First-principles data

crystal	symmetry	case	functional	result
monoclinic MoW2S4Te2	Cm, No. 8	+1% uniaxial strain along [010]	r2SCAN+D3(BJ)	lattice parameter a 16.97 Å; lattice parameter b 3.321 Å; c-axis lattice parameter 6.806 Å; volumetric mass density 7.624 g/cc; mean nearest-neighbour distance 2.471 Å; minimum first-shell distance around Te 2.697 Å
Mg3Pd4Hg2	P-3m1	-	DFT-r2SCAN	lattice parameter a 4.553 Å; c-axis lattice parameter 8.467 Å; volumetric mass density 9.829 g/cc; mean nearest-neighbour distance 2.727 Å
CaGa4O7	C2/c	+1.6% uniaxial strain along [100]	DFT-r2SCAN	lattice parameter a 13.37 Å; lattice parameter b 9.099 Å; c-axis lattice parameter 5.625 Å; volumetric mass density 4.341 g/cc; mean nearest-neighbour distance 1.874 Å; minimum first-shell distance around Ca 2.328 Å
La3Pt2CuIn3	P-62m	-	DFT-r2SCAN	lattice parameter a 7.739 Å; c-axis lattice parameter 4.128 Å; volumetric mass density 9.422 g/cc; mean nearest-neighbour distance 2.935 Å; minimum first-shell distance around In 2.769 Å; maximum first-shell In–neighbour separation r_max 3.493 Å
trigonal Zn3Be3S4Te2	P3m1, No. 156	-1.5% biaxial strain in the (0001) plane	DFT-HSE06	lattice parameter a 3.765 Å; c-axis lattice parameter 18.88 Å; volumetric mass density 4.346 g/cc; mean nearest-neighbour distance 2.239 Å; minimum first-shell distance around Zn 2.327 Å; maximum first-shell Zn–neighbour separation r_max 2.634 Å
Sr2CoNbO6	Fm-3m	-	DFT-r2SCAN	lattice parameter a 7.770 Å; volumetric mass density 5.991 g/cc; mean nearest-neighbour distance 2.085 Å
tetragonal GaIn3Ag4Ba2	P-4m2, No. 115	+1% uniaxial strain along [110]	DFT-r2SCAN	lattice parameter a 4.813 Å; c-axis lattice parameter 11.35 Å; volumetric mass density 7.075 g/cc; mean nearest-neighbour distance 2.964 Å; minimum first-shell distance around Ba 3.647 Å; maximum first-shell Ba–neighbour separation r_max 3.756 Å
monoclinic C10H8BrN3O2	P21/m, No. 11	-	r2SCAN+D3(BJ)	lattice parameter a 6.921 Å; c-axis lattice parameter 11.37 Å; volumetric mass density 1.842 g/cc; mean nearest-neighbour distance 1.202 Å; β (conventional cell) 106.1 °